- C10H10N4NiS4 in C2/c, #15: r2SCAN+rVV10 shortest C–H distance 1.09 angstrom, shortest C–N distance 1.16 angstrom, shortest C–C distance 1.38 angstrom, shortest C–S distance 1.70 angstrom, shortest Ni–S distance 2.13 angstrom
- Sc3Zr4TaN8 in R-3m, #166: r2SCAN shortest Ta–N distance 2.22 angstrom, shortest Sc–N distance 2.24 angstrom, shortest Zr–N distance 2.26 angstrom
- RhPt2Zn in P4/mmm, #123: r2SCAN shortest Pt–Pt distance 2.71 angstrom, shortest Rh–Zn distance 2.71 angstrom
- Na2HgGeBr6 in R3, #146: r2SCAN+rVV10 shortest Hg–Br distance 2.56 angstrom, shortest Ge–Br distance 2.57 angstrom, shortest Na–Br distance 2.89 angstrom
- ScTiIrCu in F-43m: r2SCAN shortest Sc–Cu distance 2.73 angstrom, shortest Sc–Ir distance 2.73 angstrom, shortest Ti–Ir distance 2.73 angstrom
- Fe7GaAl4 in P-3m1, #164: r2SCAN shortest Fe–Fe distance 2.42 angstrom, shortest Fe–Al distance 2.49 angstrom, shortest Fe–Ga distance 2.50 angstrom
- Sc2Zr in C2/c, #15: r2SCAN shortest Sc–Sc distance 3.15 angstrom, shortest Zr–Zr distance 3.15 angstrom
- CsLaCl4 in Pnma: r2SCAN+rVV10 shortest La–Cl distance 2.87 angstrom, shortest Cs–Cl distance 3.32 angstrom
- SrMg8Zn4 in I4/mmm: r2SCAN shortest Zn–Zn distance 2.76 angstrom, shortest Mg–Zn distance 2.85 angstrom, shortest Mg–Mg distance 2.97 angstrom, shortest Sr–Mg distance 3.45 angstrom
- SrCu(OH)4·H2O in P2/c, #13: r2SCAN+U shortest O–H distance 0.96 angstrom, shortest Cu–O distance 1.92 angstrom, shortest Sr–O distance 2.55 angstrom
- CoNiB2 in Amm2, #38: r2SCAN shortest B–B distance 1.80 angstrom, shortest Ni–B distance 2.05 angstrom, shortest Co–B distance 2.08 angstrom
- YNi4Au3O12 in Im-3, #204: r2SCAN+U shortest Ni–O distance 1.96 angstrom, shortest Au–O distance 2.00 angstrom, shortest Y–O distance 2.53 angstrom
- Li3Sc3SiS8 in R-3m: r2SCAN shortest Si–S distance 2.35 angstrom, shortest Sc–S distance 2.55 angstrom, shortest Li–S distance 2.62 angstrom
- Ca2Pt4Ga3Sb in P-4m2, #115: r2SCAN shortest Pt–Ga distance 2.45 angstrom, shortest Pt–Sb distance 2.62 angstrom, shortest Ca–Pt distance 3.29 angstrom
- ZrO2 in P4/n, #85: r2SCAN shortest Zr–O distance 2.09 angstrom
- Mn2SiB2 in Cmmm, #65: r2SCAN shortest B–B distance 1.75 angstrom, shortest Si–B distance 2.11 angstrom, shortest Mn–B distance 2.21 angstrom
- Zr5Sn3S in P6_3/mcm, #193: r2SCAN shortest Zr–S distance 2.63 angstrom, shortest Zr–Sn distance 2.98 angstrom, shortest Zr–Zr distance 2.99 angstrom
- Gd3Lu13O24 in C2, #5: r2SCAN shortest Lu–O distance 2.19 angstrom, shortest Gd–O distance 2.25 angstrom
- BaZnS2 in Pnma, #62: r2SCAN+rVV10 shortest Zn–S distance 2.23 angstrom, shortest Ba–S distance 3.09 angstrom
- C10H6CaN4O4 in I41/amd: r2SCAN+rVV10 shortest C–H distance 1.08 angstrom, shortest C–O distance 1.25 angstrom, shortest C–N distance 1.33 angstrom, shortest Ca–O distance 2.35 angstrom
- HfNi4Sn in F-43m, #216: r2SCAN shortest Ni–Ni distance 2.41 angstrom, shortest Hf–Ni distance 2.84 angstrom, shortest Ni–Sn distance 2.84 angstrom
- Li2HgGeSe4 in I-42m: r2SCAN+rVV10 shortest Ge–Se distance 2.36 angstrom, shortest Li–Se distance 2.50 angstrom, shortest Hg–Se distance 2.68 angstrom
- K2B2Se7 in C2/c: r2SCAN+rVV10 shortest B–Se distance 2.04 angstrom, shortest K–Se distance 3.28 angstrom
- HfZr2Ru5Si2 in P4/mbm, #127: r2SCAN shortest Ru–Si distance 2.34 angstrom, shortest Hf–Ru distance 2.74 angstrom, shortest Zr–Si distance 2.79 angstrom